## monoclinic TaON (11-1)/cubic KHgF3 (100) interface
r2SCAN+rVV10 with HSE06 band edges results
valence offset (film less substrate): 1.15 eV
conduction offset (film less substrate): 2.06 eV

## P21/m ZrSe3(001) on R3c LiTaO3(11-20)
r2SCAN+rVV10 with HSE06 band edges results
valence offset (film less substrate): 2.50 eV
conduction offset (film less substrate): -1.80 eV

## trigonal SiO2 (10-10)/cubic BeTe (110) interface
r2SCAN+rVV10 with HSE06 band edges results
valence offset (film less substrate): -4.07 eV
conduction offset (film less substrate): 1.41 eV

## monoclinic ZrSe3 (001)/cubic BN (100) interface
r2SCAN+rVV10 with HSE06 band edges results
valence offset (film less substrate): 0.889 eV
conduction offset (film less substrate): -3.96 eV